Within r2SCAN, GeSi$_{10}$C in P3m1, #156 (+1.5% biaxial strain in the (11-20) plane) is found to have a volume of 19.1 Å³/atom.